{"formula": "wz-Al0.75Sc0.25N:Zn,Si with 2.08% Zn and 2.08% Si as percentages of all cation sites", "case": "fully relaxed, single Al34Sc12SiZnN48 SQS", "xc": "HSE06", "remark": "not checked against measurements", "lattice constant a [Å]": 3.218, "c-axis length [Å]": 5.010}
{"formula": "amorphous indium gallium zinc oxide with an atomic ratio of In:Ga:Zn = 3:1:2", "case": "Zn atom (neighbours O at 1.93, 1.96, 1.96 and 2.01 Å; nearest metal In at 2.98 Å; 2.66 Å from the defect) at interstitial H (charge 0; as H on metal; nearest metals In at 2.4 Å, Zn at 2.7 Å, Zn at 2.8 Å, Zn at 3.0 Å and In at 3.1 Å)", "xc": "r2SCAN", "remark": "a learned potential made the glass; the structure isn't a minimum in HSE06; the isotropic part lacks core polarization; this form is never the stable one in HSE06", "isotropic HFCC of ⁶⁷Zn [MHz]": -7.4, "principal ⁶⁷Zn HFCC (smallest in magnitude) [MHz]": -6.6, "intermediate-magnitude principal component of the zinc-67 hyperfine interaction [MHz]": -7.4, "largest-magnitude principal value of the ⁶⁷Zn hyperfine tensor [MHz]": -8.1}
{"formula": "a free-standing (-111) film of 6 cation layers cut from monoclinic (P21/c) HfO2", "case": "bare, doped with 2 Sm for Hf and 1 O vacancy per 44 Å² cell, dopants in the outermost cation layer", "xc": "one-shot HSE06 on r2SCAN+rVV10 orbitals and geometries", "remark": "not checked against measurements", "solution energy (taking up bixbyite Sm2O3 and giving off monoclinic HfO2) [eV per Sm]": -0.472}
{"formula": "a-GaZnO (Ga:Zn = 1:5)", "case": "Zn atom (bonded to 5 O at 2.03 to 2.09 Å), defect-free, melt-quenched sample 2", "xc": "r2SCAN with semicore states", "remark": "such values missed their lab check; a learned potential made the glass; the sign means little, as η is near 1", "⁶⁷Zn quadrupole coupling constant (C_Q) [MHz]": -11.2}
{"formula": "S_Al substitution at the (112)[1-10] STGB in θ-CuAl2", "case": "1.21 at/nm² of solute", "xc": "RPBE", "remark": "not checked against measurements; may include another fault beside the boundary; a lower structure may exist", "segregation energy at the most favourable site relative to the corresponding bulk CuAl2 site, negative if bound [eV]": -0.42}
{"formula": "amorphous indium gallium zinc oxide with an atomic ratio of In:Ga:Zn = 2:1:3", "case": "O atom (bonded to 2 In and 1 Ga; to 1 In, 1 Ga and 1 Zn without the defect; 1.53 Å from the defect) at interstitial H (charge -1; as a hydroxyl; nearest metals Zn at 2.4 Å, Ga at 2.5 Å, In at 2.7 Å, In at 2.7 Å and In at 2.7 Å)", "xc": "r2SCAN", "remark": "such values missed their lab check; a learned potential made the glass; metals trap two of the electrons, and in HSE06 such forms are almost never as stable as charge +1; includes a lasting rearrangement of the glass", "¹⁷O quadrupolar coupling constant C_Q [MHz]": 3.85, "ηQ": 0.78}
{"formula": "gas-phase reaction ZrF → Zr + F", "xc": "CCSD(T)//PBE0-D3(BJ)", "remark": "not checked against measurements; a ground state's spin is unsure; spin-orbit coupling is treated only roughly", "BDE_298 [kJ/mol]": 616.4}
{"formula": "holes self-trapped as a peroxide in the +2 charge state in amorphous gallium zinc oxide (Ga:Zn atomic ratio 5:1)", "case": "on atoms within a few Å of an O site at the top of the valence band, originally bonded to Ga at 1.86 Å, Zn at 1.96 Å, Zn at 1.97 Å, Ga at 2.14 Å", "xc": "r2SCAN", "remark": "a learned potential made the glass; not checked against measurements, and a related check on crystals missed; one site in one model; the holes would rather be in the valence band", "(+2/0) CTL below the CBM [eV]": 2.21, "(+2/0) CTL above the VBM [eV]": -0.05}
{"formula": "amorphous SiBCN with 8% H (modelled as Si28B24N54C8H10)", "case": "reaction B-N + NH3 → B-NH2 + H-N of one molecule with one B-N bond, at one 1.48 Å bond picked for a low transition state, with the attacked B bonded to 2 N and 1 C, and the leaving N to 2 B and 1 Si at angles of 102° and 112° to the bond, with the molecule beside it, before it reacts", "xc": "r2SCAN+rVV10", "remark": "the glass is a bond-switching model", "Bader charge on B at the site of attack [e]": 2.19, "partial charge (Bader) on the leaving N [e]": -2.26, "Bader charge of the molecule-derived N [e]": -1.36, "Bader effective charge of the H atom that undergoes transfer [e]": 0.46}
{"formula": "a-Si3N4 slab terminated by NH2 (4.3 nm⁻²) and NH (4.3 nm⁻²)", "case": "tetrakis(dimethylamido)hafnium adsorbed on a full inhibitor layer of acetylacetone (enol) (bound by Hacac + NH2* → C5H7O2* + NH3; 3.4 per nm²), 1.16 nm² surface unit cell", "xc": "r2SCAN+rVV10", "remark": "not checked against measurements; one patch of a glass that a learned potential made; the slab has a lower form", "energy of molecular adsorption, with negative values meaning bound [eV]": -1.04}
{"formula": "low-density amorphous structure of InGaZnO4 at 5.24 grams per cubic centimetre", "case": "Zn atom (neighbours O at 1.90 and 2.03 Å; H at 1.57 and 1.91 Å; nearest metal Ga at 3.01 Å; 1.57 Å from the defect) at an O vacancy holding two H (charge 0; as two H on metals; the missing O was bonded to 1 In, 1 Ga and 1 Zn; nearest metals Ga at 1.7 Å, Zn at 1.8 Å, In at 2.7 Å, Zn at 2.8 Å and In at 3.5 Å)", "xc": "r2SCAN", "remark": "not checked against measurements; a learned potential made the glass; with the core hole its sign may differ", "initial-state Zn 1s core-level binding energy shift relative to the Zn average in the defect-free film [eV]": 0.65, "defect-induced initial-state shift in the Zn 1s binding energy of the same atom [eV]": 0.89}
{"formula": "Hf2 Si1", "sg": "I4/mcm", "case": "monocrystalline with (101) top facet, current flow along [11-1], zero surface specularity", "xc": "r2SCAN + a Boltzmann size-effect model", "remark": "not checked against measurements; its bulk resistivity comes from a calculation that missed its lab check", "electrical resistivity as a 5 nm thin film at 295 K [μΩ cm]": 64.4, "electrical resistivity as a 10 nm thin film at 295 K [μΩ cm]": 47.1, "electrical resistivity as a 20 nm thin film at 295 K [μΩ cm]": 37.7}
{"formula": "sinoite (Si2N2O)", "case": "hydrogen interstitial, defect charge +1, C1 point symmetry", "xc": "r2SCAN", "length of the defect's H-N bond [Å]": 1.036, "H···O distance from the defect H atom to the nearest acceptor it points toward [Å]": 2.414, "total magnetic moment (spin contribution) [μ_B]": 0}
{"formula": "an O vacancy with 2 N in place of 2 O beside it near the interface of amorphous HfO2 on amorphous In2O3", "case": "2.4 Å into the amorphous In2O3 from interface 1", "xc": "HSE06", "remark": "one site in one model; a lower structure may be missing; not checked against measurements", "defect passivation energy versus isolated N2 and O2 molecules, negative if exothermic, EF at mid-gap of amorphous In2O3 [eV]": 7.80}
{"formula": "amorphous indium gallium zinc oxide with an atomic ratio of In:Ga:Zn = 3:1:1", "case": "O atom (bonded to 4 In; 3.68 Å from the defect) at interstitial H (charge -1; as a hydroxyl; nearest metals In at 2.7 Å, In at 2.8 Å, In at 2.9 Å, Ga at 2.9 Å and Zn at 3.1 Å)", "xc": "r2SCAN", "remark": "not checked against measurements; a learned potential made the glass; it may ionize in a larger cell; metals trap two of the electrons, and in HSE06 such forms are almost never as stable as charge +1; includes a lasting rearrangement of the glass; without the cell's charged background, about 0.2 eV higher per unit of positive charge; with the core hole its sign may differ", "initial-state O 1s core-level binding energy shift relative to the O average in the defect-free film [eV]": 0.03, "defect-induced initial-state shift in the O 1s binding energy of the same atom [eV]": 0.18}
{"formula": "zincblende Al0.75Sc0.25N with 2.08% Lu cation substitution", "case": "fully relaxed, single Al35Sc12LuN48 SQS", "xc": "HSE06 on r2SCAN+rVV10 geometries", "remark": "this method missed its lab check", "calculated energy gap (counting any defect levels) [eV]": 4.08}
{"formula": "regular Si-O bond near the interface of Si4O5N2 on Si(001)", "case": "0.7 Å into the Si from interface 1, total charge 0, reaction: Si-O + H2 → Si-H + H-O", "xc": "HISS", "remark": "one path at one site in one model; not checked against measurements", "initial-state energy, EIS, with the lone neutral site and H2 in the gas phase as the energy zero [eV]": 0.48, "TS energy referenced to the separated reactants, neutral site and gas-phase H2 [eV]": 1.73, "formation energy of the final state from the neutral site and gas-phase H2 [eV]": 0.20}
{"formula": "wz-AlN:Zn,Hf with 12.5% Zn and 12.5% Hf as percentages of all cation sites", "case": "zero stress, one Al36Zn6Hf6N48 special quasirandom structure (SQS), single-domain", "xc": "r2SCAN+rVV10", "remark": "not checked against measurements", "piezoelectric modulus e33 [C/m²]": 2.20, "piezoelectric modulus e31 [C/m²]": -0.75, "piezoelectric modulus e15 [C/m²]": -0.28, "e31,eff of a substrate-clamped thin film [C/m²]": -1.74}
{"formula": "4H-SiC", "sg": "P63mc", "case": "vacancy of C next to a vacancy of Si, 4H polytype, charge +1, spin 3/2, on the hexagonal site of C and the hexagonal site of Si, about C3v symmetry, nucleus: C with 4 Si at 1.88 to 1.89 Å, 2.91 Å from the atom with the most spin, mean of 3 alike", "xc": "HSE06", "remark": "a state with opposed spins is lower; not HSE06's ground state", "carbon-13 contact hyperfine coupling [MHz]": 5.50, "axial component b of the carbon-13 hyperfine tensor (A∥ = a + 2b) [MHz]": 1.58, "integrated spin magnetization in the atom's Voronoi volume [electrons]": 0.042, "s-projected spin magnetization within the atom's PAW sphere [electrons]": 0.003, "site-projected net spin of p character (PAW sphere) [electrons]": 0.023}
{"formula": "OH⁻ attack on an InCl2(H2O)-SbH2 cluster representing InSb with In–Sb bond rupture in aqueous medium", "case": "with 3 extra water molecules treated explicitly, 1 mol L⁻¹ etchant, via hydrolysis", "xc": "ωB97M-V/C-PCM//B3LYP-D4", "remark": "this method missed its lab check; the metal has fewer neighbors than in many solids, so may react far more easily than its film; the metal may hold too few waters; ωB97M-V's barriers on metals are below measured ones", "maximum Gibbs energy rise from the reactants or any minimum to a later transition state at 25 °C [kJ/mol]": 109.0, "decadic logarithm of the Eyring–Polanyi rate per bond in s⁻¹ at 25 °C with etchant at 1 mol dm⁻³": -6.3}
{"formula": "amorphous indium gallium zinc oxide with an atomic ratio of In:Ga:Zn = 5:1:6", "case": "O atom (bonded to 1 In and 3 Zn; 3.62 Å from the defect) at an O vacancy holding two H (charge +2; as one H on metal and a hydroxyl; the missing O was bonded to 3 In; nearest metals In at 2.0 Å, In at 2.3 Å, In at 2.6 Å, In at 2.9 Å and In at 3.3 Å)", "xc": "HSE06 on r2SCAN geometries", "remark": "such values missed their lab check; a learned potential made the glass", "¹⁷O quadrupolar coupling constant C_Q [MHz]": 1.54}
{"formula": "adsorbed Ta(CH3)Cl4 + adsorbed H → adsorbed TaCl4 + adsorbed CH4 on Al-terminated Al3Ta(110)", "xc": "harmonic transition-state theory on rev-vdW-DF2", "remark": "this method missed its lab check on barriers; the program warned about an electronic state", "base-10 logarithm of the per-site reverse rate constant in s⁻¹ at 300 °C and unit coverages": -5.2}
{"formula": "Co solute at the (20-21)[1-210] STGB in hcp Ru", "case": "substitutional at Ru site, 1.39 solute atoms/nm²", "xc": "r2SCAN", "remark": "the functionals differ on the solute's moment", "cobalt solute magnetic moment [μ_B]": 1.48}
{"formula": "product complex of the gas-phase reaction Al(CH3CH(CH3)O)(CH3)2 + Si(OH)(OSiH3)3 → Al(CH3)2(OH) + Si(OSiH3)3(OCH(CH3)2)", "case": "singlet; second reactant: a molecular model of a lone silanol; surface modeled: silica", "xc": "ωB97X-D3(BJ)", "Al–O distance (bond broken in the reaction) [Å]": 1.95, "Al-O Mayer bond order (bond broken by the reaction)": 0.46, "Si–O distance (bond broken in the reaction) [Å]": 2.83, "Si-O Mayer bond order (bond broken by the reaction)": 0.00, "separation of the aluminum and oxygen atoms between which the reaction forms a bond [Å]": 1.77, "MBO(Al–O) for the bond formed during the reaction": 0.88}